DFT results

A two-dimensional (2D) nanosheet of trigonal SnSSe (P3m1) (1 layer) was studied in r2SCAN+rVV10 (remark: doubtful), where its ionization energy equals 6.6 eV. The (0001) surface plane of trigonal Sc₂O₃ (P3̄m1) (5.5 Å film) was studied in HSE06 hybrid DFT, where its theoretical direct band gap equals 5.725 eV. When bulk Sc2O3 (Ia-3) is measured, the band gap is 5.7 eV.